Task: estimate the evGW0@r2SCAN result for C18H14O2Se2 in P-1.
Answer: calculated bandgap 2.10 eV